Simulation summary

Crystal & Space group & System & Theory & Result \\
\hline
zirconium gallium antimonide Zr$_2$GaSb & No. 38 & (010) slab, 7.7-Å-thick slab & PBEsol & mean nearest-neighbour (NN) spacing 2.778 angstrom; geometric slab thickness excluding atomic radii 6.618 angstrom; smallest interatomic separation 2.726 angstrom \\
zinc-blende ZnSe & F-43m & (110) surface, 6.1 Å film & PBE & mean nearest-neighbour (NN) spacing 2.433 angstrom; geometric slab thickness excluding atomic radii 4.349 angstrom; smallest interatomic separation 2.414 angstrom \\
CoNiGe2 & Pmc21 & (010) surface, 11.7 Å film & r²SCAN & mean nearest-neighbour (NN) spacing 2.303 angstrom; geometric slab thickness excluding atomic radii 10.43 angstrom; smallest interatomic separation 2.266 angstrom \\
cesium sodium bromide Cs$_2$NaBr$_3$ & No. 164 & (11$\bar{2}$0) slab, 4.7-Å-thick slab & PBEsol & mean nearest-neighbour (NN) spacing 3.117 angstrom; geometric slab thickness excluding atomic radii 2.594 angstrom; smallest interatomic separation 2.821 angstrom \\
Pb3S2Se & I4/mmm & (110) surface, 6.0 Å film & PBEsol & mean nearest-neighbour (NN) spacing 2.698 angstrom; geometric slab thickness excluding atomic radii 2.803 angstrom; smallest interatomic separation 2.653 angstrom \\
zirconium germanate (ZrGeO$_4$) & No. 119 & (100) slab, 3.8-Å-thick slab & PBEsol & mean nearest-neighbour (NN) spacing 1.871 angstrom; geometric slab thickness excluding atomic radii 3.075 angstrom; smallest interatomic separation 1.815 angstrom \\
gamma titanium aluminide (110) & - & 8.0-Å-thick slab & PBE & mean nearest-neighbour (NN) spacing 2.781 angstrom; geometric slab thickness excluding atomic radii 5.943 angstrom; smallest interatomic separation 2.779 angstrom \\
Au4Ag & Immm & (001) surface, 7.4 Å film & PBE & mean nearest-neighbour (NN) spacing 2.841 angstrom; geometric slab thickness excluding atomic radii 5.655 angstrom; smallest interatomic separation 2.828 angstrom \\
Br1 O2 Pb1 Sb1 (100) & No. 107 & 3.9-Å-thick slab & PBE & mean nearest-neighbour (NN) spacing 2.314 angstrom; geometric slab thickness excluding atomic radii 2.514 angstrom; smallest interatomic separation 1.939 angstrom \\
Ni$_3$Fe intermetallic & - & film with its surfaces parallel to the (111) planes, about 8 Å thick, with cobalt in place of the outermost nickel & PBEsol & mean nearest-neighbour (NN) spacing 2.419 angstrom; thickness between the outermost atoms 5.976 angstrom; substituent–host NN distance in the slab 2.403 angstrom \\
molybdenum cobalt boride MoCo$_2$B$_4$ & - & film with its surfaces parallel to the (001) planes, about 12 Å thick, with iron in place of the outermost cobalt & PBEsol & mean nearest-neighbour (NN) spacing 1.932 angstrom; thickness between the outermost atoms 10.71 angstrom; substituent–host NN distance in the slab 2.014 angstrom \\
zinc-blende AlP & F-43m & (110) surface, 13.5 Å film & r²SCAN & mean nearest-neighbour (NN) spacing 2.348 angstrom; geometric slab thickness excluding atomic radii 11.96 angstrom; smallest interatomic separation 2.314 angstrom \\
zirconium titanium vanadium carbide Zr$_3$Ti$_2$VC$_6$ & No. 12 & (010) slab, 14.3-Å-thick slab & PBE & mean nearest-neighbour (NN) spacing 2.142 angstrom; geometric slab thickness excluding atomic radii 12.71 angstrom; smallest interatomic separation 1.998 angstrom \\
SnGePI & Pmn21 & sheet, 1 layer & rev-vdW-DF2 & mean nearest-neighbour (NN) spacing 2.648 angstrom; thickness between the outermost atoms 9.499 angstrom; unit-cell parameter a 3.951 angstrom; b-axis lattice constant 4.563 angstrom \\
vanadium tungsten silicide VWSi$_4$ & No. 65 & (010) slab, 7.8-Å-thick slab & PBEsol & mean nearest-neighbour (NN) spacing 2.506 angstrom; geometric slab thickness excluding atomic radii 6.279 angstrom; smallest interatomic separation 2.486 angstrom \\
PdAu intermetallic & No. 129 & (110) slab, 8.1-Å-thick slab & PBE & mean nearest-neighbour (NN) spacing 2.790 angstrom; geometric slab thickness excluding atomic radii 6.159 angstrom; smallest interatomic separation 2.758 angstrom \\
ordered Mg$_{0.5}$Zn$_{0.5}$O (110) & No. 123 & 8.6-Å-thick slab & PBE & mean nearest-neighbour (NN) spacing 2.135 angstrom; geometric slab thickness excluding atomic radii 6.579 angstrom; smallest interatomic separation 2.110 angstrom \\
potassium zinc phosphide K$_4$ZnP$_2$ & No. 166 & (11$\bar{2}$0) slab, 14.2-Å-thick slab & PBE & mean nearest-neighbour (NN) spacing 2.799 angstrom; geometric slab thickness excluding atomic radii 11.40 angstrom; smallest interatomic separation 2.220 angstrom \\
O6 Te1 Tl6 (0001) & No. 148 & 3.7-Å-thick slab & PBE & mean nearest-neighbour (NN) spacing 2.209 angstrom; geometric slab thickness excluding atomic radii 3.030 angstrom; smallest interatomic separation 1.972 angstrom \\
scheelite-type silver perrhenate (001) & - & 11.3-Å-thick slab & r²SCAN & mean nearest-neighbour (NN) spacing 1.875 angstrom; geometric slab thickness excluding atomic radii 10.73 angstrom; smallest interatomic separation 1.734 angstrom \\
Hf2 S1 Se2 Te1 & No. 6 & two-dimensional (2D) nanosheet, layer count 1 & PBE+D3(BJ) & mean nearest-neighbour (NN) spacing 2.635 angstrom; thickness between the outermost atoms 3.485 angstrom; unit-cell parameter a 3.734 angstrom; b-axis lattice constant 6.467 angstrom \\
As1 Si1 Ta1 (100) & No. 129 & 8.8-Å-thick slab & PBE & mean nearest-neighbour (NN) spacing 2.590 angstrom; geometric slab thickness excluding atomic radii 7.085 angstrom; smallest interatomic separation 2.479 angstrom \\
MnP-type platinum silicide (100) & - & 8.4-Å-thick slab & PBEsol & mean nearest-neighbour (NN) spacing 2.390 angstrom; geometric slab thickness excluding atomic radii 7.331 angstrom; smallest interatomic separation 2.352 angstrom \\
lithium palladium oxide Li$_2$PdO$_2$ & No. 71 & (010) slab, 7.6-Å-thick slab & PBEsol & mean nearest-neighbour (NN) spacing 1.927 angstrom; geometric slab thickness excluding atomic radii 5.654 angstrom; smallest interatomic separation 1.885 angstrom \\
Cu & Fm-3m & (111) surface, 22.6 Å film & PBEsol & mean nearest-neighbour (NN) spacing 2.515 angstrom; geometric slab thickness excluding atomic radii 20.55 angstrom; smallest interatomic separation 2.507 angstrom \\
villiaumite (sodium fluoride) & - & (001) slab, 11.7-Å-thick slab & PBE & mean nearest-neighbour (NN) spacing 2.343 angstrom; geometric slab thickness excluding atomic radii 9.428 angstrom; smallest interatomic separation 2.335 angstrom \\
α-NaFeO2-type SrHfN2 & R-3m & (11-20) surface, 8.2 Å film & LDA & mean nearest-neighbour (NN) spacing 2.224 angstrom; geometric slab thickness excluding atomic radii 7.160 angstrom; smallest interatomic separation 2.041 angstrom \\
silver copper chloride AgCu$_2$Cl$_3$ & No. 119 & (100) slab, 3.8-Å-thick slab & PBEsol & mean nearest-neighbour (NN) spacing 2.250 angstrom; geometric slab thickness excluding atomic radii 4.270 angstrom; smallest interatomic separation 2.188 angstrom \\
L12 Pt$_3$Zn (111) & No. 221 & 8.9-Å-thick slab & PBEsol & mean nearest-neighbour (NN) spacing 2.701 angstrom; geometric slab thickness excluding atomic radii 6.810 angstrom; smallest interatomic separation 2.691 angstrom \\
ordered CdS$_{0.75}$Se$_{0.25}$ (010) & No. 8 & 10.6-Å-thick slab & PBE & mean nearest-neighbour (NN) spacing 2.532 angstrom; geometric slab thickness excluding atomic radii 9.072 angstrom; smallest interatomic separation 2.458 angstrom \\
δ′-niobium nitride (11$\bar{2}$0) & - & 4.5-Å-thick slab & PBE & mean nearest-neighbour (NN) spacing 2.036 angstrom; geometric slab thickness excluding atomic radii 2.933 angstrom; smallest interatomic separation 2.004 angstrom \\
nickel monosilicide (NiSi) & No. 59 & (110) slab, 8.8-Å-thick slab & PBEsol & mean nearest-neighbour (NN) spacing 2.299 angstrom; geometric slab thickness excluding atomic radii 6.687 angstrom; smallest interatomic separation 2.275 angstrom \\